{"compound": "cubic Zr6AuIn", "space_group": "Pm-3, No. 200", "method": "r2SCAN", "Δ_SC [meV]": 0.088, "London magnetic penetration depth [nm]": 74, "superconducting coherence length [nm]": 510, "electronic specific heat coefficient γ including electron-phonon enhancement [mJ/(K² mol of formula units)]": 24, "total DOS at the Fermi level (both spins) [per eV per atom]": 0.87, "Drude plasma frequency [eV]": 3.2}
{"compound": "Zn2Sn2Sb3As", "space_group": "C2", "system": "holes", "method": "HSE06+SOC", "Seebeck coefficient S at T = 900 K and doping concentration 1e+18 cm⁻³ [μV/K]": -31, "Seebeck coefficient S at T = 900 K and doping concentration 1e+19 cm⁻³ [μV/K]": 298, "Seebeck coefficient S at T = 900 K and doping concentration 1e+20 cm⁻³ [μV/K]": 180}